{"compound": "Be2BaAs2", "space_group": "#139", "system": "with the lattice vectors of BaBe2P2", "method": "HSE06", "calculated minimum direct band gap [eV]": 0.586}
{"compound": "chalcopyrite ZGP", "space_group": "#122", "system": "biaxially strained by +1% in the (110) plane", "measured": "unstrained ZnGeP2 (chalcopyrite, I-42d): smallest direct gap 2.37 eV (300 K, A transition, pseudodirect material)", "method": "rSCAN", "calculated minimum direct band gap [eV]": 1.672}
{"compound": "MgSrSi", "space_group": "#62", "method": "HSE06", "calculated minimum direct band gap [eV]": 0.436}
{"compound": "SbCl2Br", "space_group": "#1", "method": "rVV10", "calculated minimum direct band gap [eV]": 2.142}
{"compound": "NiSrF6", "space_group": "#166", "system": "under 8 GPa pressure", "method": "M11", "calculated minimum direct band gap [eV]": 9.637}
{"compound": "Ga2InTeSe2", "space_group": "#156", "system": "biaxially strained by +1.2% in the (0001) plane", "method": "HSE06+D3(BJ)", "calculated minimum direct band gap [eV]": 0.673, "energy relative to the unstrained structure [meV per atom]": 2.416, "average of the two in-plane principal stresses (tension taken as positive) [GPa]": 1.179}
{"compound": "MgSc2GeO6", "space_group": "R-3", "system": "on the lattice of MgY2GeO6", "method": "AM05", "calculated minimum direct band gap [eV]": 4.353}
{"compound": "Sn2ZrF8", "space_group": "C2/m", "method": "HSE06", "calculated minimum direct band gap [eV]": 5.081}